DFT results

Compound & Space group & Case & Theory & Remark & Result \\
\hline
gaseous CBr3 & - & name: tribromomethyl radical & ωB97M-V//ωB97X-D3(BJ) & - & change in the cation's energy on relaxing from the neutral's geometry -0.36 eV; change in the anion's energy on relaxing from the neutral's geometry -1.16 eV \\
beta-gallium oxide & C2/m, monoclinic & H–C complex (Hᵢ–C_{O}), S = 1/2 center of charge 0 and roughly Cs symmetry, on the O site coordinated by 3 Ga at 1.91 Å on average & HSE06 hybrid DFT & this charge is never the stable one & net spin on all the C atoms 0.62 electrons; net spin on all the Ga atoms 0.11 electrons; net spin on all the H atoms 0.05 electrons; net spin on all the O atoms 0.22 electrons \\
Ta interstitial in a-Ta₅₀N₃₂O₁₈ & - & largest interstitial voids as initial sites, relaxed, arithmetic mean over sites & RPBE on r2SCAN geometries & the same calculation in r2SCAN missed its lab check; a learned potential made the glass; single hops understate the barrier to diffusion & barrier of the easiest single hop 1.22 eV; solution energy at the easiest hop's saddle (against bulk Ta) 1.54 eV \\
the aqueous cleavage of the Sn-O bond of Sn(OH)3-OSi(OH)3 (a cluster model of a silicate of Sn) by HCl & - & 3 further explicit waters, etchant at 1 mol/L, its parts already together, a path on which the metal first binds the new group & PBE0-D3(BJ)/SMD//B3LYP-D4 & this method missed its lab check; includes the metal's uptake of water; the metal may hold too few waters; forms with a further bridge, which can be much lower, were left out & Gibbs energy of the reactant complex relative to the separated reactants (25 °C) -56.3 kJ/mol; Gibbs energy of the first transition state relative to the separated reactants (Sn-Cl forms, 25 °C) -25.7 kJ/mol; Gibbs energy of the first intermediate relative to the separated reactants (with the bond whole and a new group other than water on the metal, 25 °C) -76.9 kJ/mol; Gibbs energy of the second transition state relative to the separated reactants (2 H transfers, 25 °C) -46.5 kJ/mol; Gibbs energy of the second intermediate relative to the separated reactants (with the bond whole and a new group other than water on the metal, 25 °C) -48.3 kJ/mol; Gibbs energy of the third transition state relative to the separated reactants (Sn-O breaks, 25 °C) -33.2 kJ/mol \\
amorphous SiO₂ terminated with free OH groups at 1.4 per nm² & - & etch step (*O)3Si(OH) + HF(g) → (*O)3SiF + H2O(g) (HF replacing OH), Si center with Si-O distances of 1.62, 1.63, 1.65 and 1.66 Å before reaction, 1.62 Å bond cleaved, 1.45 nm² simulation cell & transition-state theory on HSE06-D3(BJ)//r2SCAN+rVV10 with a CCSD(T) cluster correction & r2SCAN+rVV10 missed its lab check on barriers; one patch of a glass that a learned potential made; one site of one small amorphous model; the surface is metastable, as it has a lower form & log10 of the rate of crossing the barrier in s⁻¹ (from the gas at 1 Torr, per free site, 25 °C) -10.4; log10 of the rate of crossing the barrier in s⁻¹ (from the gas at 1 Torr, per free site, 250 °C) -4.9; log10 of the rate of crossing the barrier in s⁻¹ (from the gas at 1 Torr, per free site, 600 °C) -2.0; log10 of the rate constant of crossing the barrier in s⁻¹ (from the adsorbed state, 25 °C) -6.7; log10 of the rate constant of crossing the barrier in s⁻¹ (from the adsorbed state, 250 °C) 1.2; log10 of the rate constant of crossing the barrier in s⁻¹ (from the adsorbed state, 600 °C) 5.3 \\
oxidation of the Ge–H bond in the germanium cluster model GeH(GeH₃)(OH)-H by HO₂⁻ in water & - & +3 explicit H2O, 1 M etchant, 1-step oxidation, alternative to the lowest route found & ωB97M-V/C-PCM//B3LYP-D4 & this method missed its lab check; probably too high, as this functional overestimates saddles with a long O-O bond; ωB97M-V's barriers for Ge and SiGe are far above those from measured etch rates & Gibbs energy barrier at 25 °C (largest rise from the reactants or any minimum reached first) 139.4 kJ/mol \\
free-standing (101) slab of tetragonal (P42/nmc) Hf₀.₅Zr₀.₅O₂ with 5 cation layers & - & indices defined for lattice constants 3.6, 3.6, 5.2 Å, hafnium and zirconium occupying alternate planes, double-sided adsorption with 5 H₂O per side in a 45 Å² cell & r2SCAN+rVV10 & not checked against measurements & surface stress along the cell's 7.16 Å edge (positive if tensile) -1.65 N/m; surface stress perpendicular to the cell's 7.16 Å edge (positive if tensile) 0.78 N/m; magnitude of the shear surface stress along the cell's 7.16 Å edge 0.17 N/m \\
gas-phase reaction ZrCp(OtBu)3 → ZrCp(OtBu)2 + OtBu & - & - & PBE0-D3(BJ) & not checked against measurements & bond dissociation enthalpy at 298 K 436.3 kJ/mol; reaction entropy at 298 K and 1 bar 196 J/(mol K) \\
monoclinic HfO2 & P21/c & interstitial As, in the lowest form on its migration path & r2SCAN meta-GGA & not checked against measurements & lowest principal value of the elastic dipole (positive if it expands the crystal) (charge -1, Fermi level at the valence band top) 9.2 eV; middle principal value of the elastic dipole (positive if it expands the crystal) (charge -1, Fermi level at the valence band top) 18.4 eV; highest principal value of the elastic dipole (positive if it expands the crystal) (charge -1, Fermi level at the valence band top) 29.4 eV \\
gas-phase reaction MoO2Cl2(NCMe) → MoO2Cl2 + MeCN & - & NCMe: acetonitrile & a collision-limit estimate on r2SCAN-D4//PBE0-D3(BJ) & not checked against measurements; at the collision or kT/h limit & log10 of an upper bound on the high-pressure rate constant in s⁻¹ (200 °C) 13.0 \\
diamond cubic Si & Fd-3m & Au on Si's site next to interstitial H, charge -1, spin 1/2, about C1 symmetry, nucleus: Si with 3 Si at 2.32 to 2.35 Å, 1 Au at 2.45 Å and 1 H at 2.62 Å, with the most spin & DD-PBE0 on HSE06 geometries & the isotropic part lacks core polarization & isotropic ²⁹Si hyperfine coupling a -91.5 MHz; axial ²⁹Si hyperfine coupling b (A∥ = a + 2b) -24.3 MHz \\
monoclinic IGZO & P2/m, monoclinic & H–Zn complex (Hᵢ–Zn_{Ga}), row-ordered Ga/Zn, charge state 0 & r2SCAN meta-GGA & such values missed their lab check & initial-state O 1s binding-energy shift from the perfect crystal (one atom 1.3 Å from the defect's centre) 0.76 eV; initial-state O 1s binding-energy shift from the perfect crystal (one atom 1.7 Å from the defect's centre) -0.25 eV; initial-state O 1s binding-energy shift from the perfect crystal (mean over 2 atoms 2.6 Å from the defect's centre) -0.35 eV; initial-state O 1s binding-energy shift from the perfect crystal (one atom 2.7 Å from the defect's centre) -0.07 eV; initial-state O 1s binding-energy shift from the perfect crystal (mean over 2 atoms 3.2 Å from the defect's centre) -0.04 eV; initial-state O 1s binding-energy shift from the perfect crystal (mean over 2 atoms 3.7 Å from the defect's centre) 0.28 eV \\
gas-phase dissociative electron attachment e⁻ + TeCl(NEtMe) → Te(NEtMe) + Cl⁻ & - & - & r2SCAN-D4//ωB97X-D3(BJ) & not checked against measurements & thermochemical threshold energy at 0 K -0.84 eV \\
gas-phase dissociative electron attachment e⁻ + SH(NEtMe) → S(NEtMe) + H⁻ & - & - & B2GP-PLYP-D3(BJ)//ωB97X-D3(BJ) & not checked against measurements & thermochemical threshold energy at 0 K 2.29 eV \\
gas-phase ZnCl₂⁺ production via e⁻ + ZnCl₂(OH₂) → ZnCl₂⁺ + H₂O + 2e⁻ & - & - & r2SCAN-D4//ωB97X-D3(BJ) & not checked against measurements & thermochemical threshold energy at 0 K 11.82 eV \\
CH₃CH(CH₂)CH₃ ligand loss from Al(CH₃CH(CH₂)CH₃)(CH₃)* to give Al(CH₃)* and CH₃CH(CH₂)CH₃* on aluminum-terminated γ-TiAl(110) & - & - & r2SCAN+rVV10//rev-vdW-DF2 & this method puts whole depositions too far uphill; the slab's lower magnetic state isn't used & reaction energy (each species adsorbed separately) 0.01 eV \\
gas-phase dissociation Rh(O2CH)2⁺ → Rh(O2CH) + O2CH⁺ (rearranged) & - & - & ωB97M-V//ωB97X-D3(BJ) & not checked against measurements; a ground state's spin is unsure & dissociation energy at 0 K 2.06 eV \\
the gas-phase dissociative electron attachment e⁻ + BiBr2 → BiBr⁻ + Br & - & - & B2GP-PLYP-D3(BJ)//ωB97X-D3(BJ) & not checked against measurements & thermochemical threshold energy at 0 K 0.59 eV \\
a-InGaZnO (In:Ga:Zn = 1:3:6) & - & Ga atom (bonded to 5 O at 1.83 to 2.21 Å), defect-free, melt-quenched sample 2 & r2SCAN meta-GGA & such values missed their lab check; a learned potential made the glass & quadrupole coupling C_Q of ⁷¹Ga -22.5 MHz; field-gradient asymmetry η 0.74 \\
clean Cu(111) & - & HfCl4 adsorbed on a full inhibitor layer of HCOOH (bound by HCOOH → CHO2* + ½ H2; 6.7 per nm²), 1.48 nm² supercell & transition-state theory on r2SCAN+rVV10 & not checked against measurements; the inhibitors move aside, over an unknown barrier; with estimated vibrations & Arrhenius activation energy of molecular desorption (250 °C) 1.71 eV; log10 of the prefactor of molecular desorption in s⁻¹ (250 °C) 16.8; log10 of the rate constant of molecular desorption in s⁻¹ (150 °C) -3.5; log10 of the rate constant of molecular desorption in s⁻¹ (250 °C) 0.4; log10 of the rate constant of molecular desorption in s⁻¹ (350 °C) 3.0 \\
HfI₄ on TiN(111) with surface NH groups at full coverage in the next nitrogen lattice positions & - & adsorbed as the whole molecule, 1.08 per square nanometre & r2SCAN+rVV10 & an idealized termination & net Bader charge on the adsorbate 0.06 e; work function change on adsorption 3.42 eV \\
the gas-phase oxidative addition Pt(CH3)2(CO)2 + HCl → PtH(CH3)2Cl(CO)2 & - & - & transition-state theory with Eckart tunneling on PBE0-D3(BJ)//ωB97X-D3(BJ) & the same calculation in ωB97M-V missed its lab check on rates; may be far slower at low pressure & log10 of the rate constant in cm³ molecule⁻¹ s⁻¹ (100 °C, high-pressure limit) -35.6; log10 of the rate constant in cm³ molecule⁻¹ s⁻¹ (200 °C, high-pressure limit) -30.9; log10 of the rate constant in cm³ molecule⁻¹ s⁻¹ (300 °C, high-pressure limit) -27.7; log10 of the rate constant in cm³ molecule⁻¹ s⁻¹ (400 °C, high-pressure limit) -25.5 \\
clean RuAl(110) surface & - & C atom (in C8H10O2Ru; bonded to O and Ru, and to 2 Ru and Al of the surface; one of 2 alike) of reacted tricarbonyl(2,3-dimethylbutadiene)ruthenium (split into C8H10O2Ru (on Al and Ru) and CO (on Ru)), 1.00 nm⁻² coverage & PBEsol ΔSCF on r2SCAN+rVV10 geometries & its lab check passed, but had no case like this; other products may be lower & core-level C 1s binding energy (from the Fermi level, calibrated to one measured line) 285.40 eV \\
Ge(100)-(2×1), with one SH and one H on each dimer, and every SH on the same side of the row & - & recoil ejection of SH from the surface, whole SH group kicked along the outward surface normal, 1 S–Ge bond to the surface, group's S atom 0.23 Å below the topmost atom, 1.28 nm² cell, 0 K & r2SCAN meta-GGA & - & length of its S-Ge bond to the surface (before the kick) 2.27 Å; S-H bond length within the group (before the kick) 1.34 Å; total Bader charge of the group (before the kick) -0.38 e; Bader charge of the kicked S (before the kick) -0.37 e \\